Relaxed structures from a DFT study of Au on Si's site next to S on Si's site in Si (Fd-3m)

They can include metastable forms and reference structures, such as a clean host or a free molecule. Learned potentials proposed many of the starting structures, and made any amorphous part.

A periodic cell (AuSSi214, charge -1), relaxed in HSE06:
216
Lattice="16.3327 0 0 0 0 16.3327 0 -16.3327 0" pbc="T T T"
Si 6.13 -15.686 0.631
Si 11.534 -4.757 0.631
Si 0.685 -15.652 0.68
Si 11.588 -15.632 0.701
Si 3.413 -12.942 0.676
Si 8.845 -12.922 0.678
Si 14.291 -12.93 0.683
Si 0.673 -10.215 0.68
Si 6.124 -10.199 0.677
Si 11.568 -10.202 0.68
Si 3.396 -7.492 0.67
Si 8.839 -7.46 0.672
Si 14.279 -7.474 0.676
Si 0.688 -4.763 0.677
Si 6.117 -4.77 0.717
Si 3.427 -2.049 0.672
Si 14.299 -2.043 0.678
S 8.974 -1.914 0.807
Si 4.787 -14.316 2.037
Si 10.211 -14.272 2.044
Si 15.656 -14.292 2.04
Si 2.048 -11.575 2.04
Si 7.483 -11.562 2.04
Si 12.929 -11.564 2.04
Si 4.761 -8.842 2.043
Si 10.194 -8.834 2.027
Si 15.646 -8.839 2.04
Si 2.045 -6.126 2.043
Si 7.43 -6.147 2.042
Si 12.904 -6.1 2.037
Si 4.741 -3.458 2.042
Si 15.658 -3.404 2.04
Si 2.053 -0.694 2.027
Si 12.948 -0.677 2.044
Si 10.231 -3.376 2.064
Si 7.511 -0.657 2.064
Si 3.406 -15.661 3.393
Si 8.867 -15.632 3.421
Si 14.299 -15.645 3.408
Si 0.684 -12.931 3.401
Si 6.125 -12.93 3.397
Si 11.575 -12.921 3.408
Si 3.403 -10.207 3.4
Si 8.847 -10.202 3.401
Si 14.289 -10.204 3.401
Si 0.68 -7.484 3.4
Si 6.131 -7.511 3.429
Si 11.56 -7.481 3.393
Si 3.376 -4.757 3.429
Si 8.798 -4.757 3.368
Si 14.29 -4.763 3.397
Si 6.13 -2.089 3.368
Si 0.685 -2.041 3.401
Si 11.588 -2.02 3.421
Si 10.203 -6.1 4.738
Si 4.787 -0.684 4.738
Si 2.046 -14.295 4.759
Si 7.478 -14.285 4.769
Si 12.932 -14.288 4.766
Si 4.762 -11.57 4.762
Si 10.206 -11.564 4.762
Si 15.653 -11.567 4.762
Si 7.481 -8.864 4.781
Si 2.042 -8.846 4.762
Si 12.925 -8.841 4.759
Si 4.758 -6.13 4.761
Si 15.651 -6.125 4.762
Si 2.023 -3.407 4.781
Si 7.483 -3.404 4.772
Si 12.936 -3.409 4.769
Si 10.211 -0.677 4.781
Si 15.656 -0.681 4.762
Si 0.684 -15.653 6.123
Si 6.125 -15.657 6.124
Si 11.575 -15.645 6.132
Si 3.403 -12.931 6.122
Si 8.85 -12.93 6.124
Si 14.293 -12.927 6.127
Si 0.681 -10.206 6.124
Si 6.124 -10.217 6.134
Si 11.568 -10.204 6.123
Si 3.402 -7.485 6.127
Si 8.843 -7.474 6.112
Si 14.289 -7.485 6.122
Si 0.671 -4.763 6.134
Si 6.117 -4.77 6.127
Si 11.564 -4.763 6.124
Si 3.413 -2.045 6.112
Si 8.845 -2.043 6.132
Si 14.291 -2.038 6.124
Si 4.762 -14.292 7.484
Si 10.206 -14.292 7.49
Si 15.653 -14.292 7.487
Si 2.042 -11.568 7.485
Si 7.485 -11.573 7.481
Si 12.928 -11.567 7.487
Si 4.763 -8.846 7.488
Si 10.207 -8.839 7.479
Si 15.652 -8.845 7.485
Si 2.042 -6.124 7.488
Si 7.486 -6.123 7.488
Si 12.929 -6.125 7.484
Si 4.764 -3.402 7.488
Si 10.206 -3.404 7.492
Si 15.648 -3.403 7.481
Si 2.048 -0.681 7.479
Si 7.483 -0.681 7.492
Si 12.929 -0.681 7.49
Si 3.404 -15.654 8.846
Si 14.289 -15.653 8.85
Si 0.681 -12.93 8.847
Si 6.124 -12.92 8.837
Si 11.568 -12.931 8.85
Si 3.402 -10.206 8.848
Si 8.846 -10.215 8.839
Si 14.29 -10.206 8.847
Si 0.682 -7.485 8.848
Si 11.566 -7.484 8.846
Si 14.3 -4.763 8.837
Si 0.673 -2.041 8.839
Si 8.847 -15.652 8.852
Si 6.124 -7.485 8.851
Si 3.403 -4.764 8.851
Si 8.844 -4.763 8.855
Si 6.124 -2.044 8.855
Si 11.568 -2.041 8.852
Si 2.042 -14.292 10.208
Si 7.481 -14.273 10.189
Si 12.925 -14.295 10.213
Si 4.763 -11.566 10.208
Si 10.207 -11.575 10.214
Si 15.652 -11.568 10.208
Si 7.491 -8.855 10.198
Si 2.045 -8.843 10.211
Si 12.928 -8.846 10.208
Si 4.774 -6.113 10.221
Si 10.21 -6.126 10.212
Si 15.655 -6.124 10.208
Si 2.032 -3.397 10.198
Si 7.483 -3.405 10.221
Si 12.948 -3.407 10.189
Si 4.761 -0.678 10.212
Si 10.194 -0.694 10.219
Si 15.646 -0.681 10.214
Si 6.131 -15.625 11.543
Si 11.596 -4.757 11.543
Si 0.68 -15.654 11.57
Si 11.56 -15.661 11.572
Si 3.402 -12.927 11.568
Si 8.843 -12.942 11.579
Si 14.289 -12.931 11.569
Si 0.682 -10.206 11.568
Si 6.124 -10.203 11.569
Si 11.566 -10.207 11.57
Si 3.407 -7.481 11.573
Si 8.837 -7.492 11.562
Si 14.293 -7.485 11.568
Si 0.685 -4.764 11.569
Si 6.129 -4.758 11.598
Si 3.396 -2.051 11.562
Si 8.839 -2.049 11.593
Si 14.279 -2.045 11.579
Si 4.758 -14.293 12.924
Si 15.651 -14.292 12.929
Si 2.042 -11.566 12.93
Si 7.486 -11.566 12.93
Si 12.929 -11.57 12.929
Si 4.774 -8.833 12.94
Si 10.21 -8.842 12.927
Si 15.654 -8.846 12.93
Si 2.054 -6.113 12.94
Si 7.524 -6.116 12.937
Si 12.928 -6.13 12.924
Si 10.209 -3.458 12.907
Si 4.771 -3.364 12.937
Si 15.654 -3.402 12.93
Si 2.045 -0.678 12.927
Si 7.43 -0.679 12.907
Si 10.203 -14.316 12.953
Si 12.904 -0.684 12.953
Si 8.798 -15.686 14.296
Si 14.29 -15.657 14.291
Si 3.376 -15.625 14.297
Si 0.671 -12.92 14.291
Si 6.117 -12.927 14.283
Si 11.564 -12.93 14.291
Si 3.403 -10.203 14.29
Si 8.844 -10.199 14.29
Si 14.3 -10.217 14.291
Si 0.685 -7.485 14.29
Si 6.129 -7.456 14.296
Si 11.596 -7.511 14.297
Si 3.432 -4.758 14.296
Si 8.884 -4.77 14.284
Si 14.293 -4.77 14.283
Si 11.534 -2.089 14.296
Si 0.688 -2.044 14.29
Si 6.117 -2.004 14.284
Si 2.023 -14.273 15.647
Si 7.483 -14.281 15.65
Si 12.936 -14.285 15.645
Si 10.206 -11.562 15.649
Si 12.948 -8.864 15.647
Si 7.483 -8.833 15.649
Si 10.209 -6.147 15.596
Au 7.408 -3.48 15.574
Si 2.054 -3.405 15.649
Si 12.939 -3.404 15.649
Si 4.741 -0.679 15.596
Si 15.658 -0.681 15.649
Si 4.764 -11.566 15.652
Si 15.648 -11.573 15.651
Si 2.032 -8.855 15.657
Si 4.771 -6.116 15.69
Si 15.654 -6.123 15.652
Si 10.231 -0.657 15.677
